Computed values

When the band of the C-C stretch of CH bonded to two C and Hf (mixed with the bend of CH bonded to two C and Hf; the higher in wavenumber of 2 such; 4 modes per cell) at the reacting site after the step O-Hf(C5H5)2Cl* + H2O → O-Hf(C5H5)2(OH)* + HCl (earlier: HfCp2Cl2 binds at O-H and loses Cl as HCl) on low-cristobalite SiO₂(101) (single-silanol coverage: 4.9 nm⁻²) (1.6 nm² cell) is calculated with PBEsol (remark: such values missed their lab check in r2SCAN+rVV10; another conformer than in r2SCAN+rVV10; the product may have lower forms), the intensity-weighted band center in the harmonic approximation is 1378 cm-1.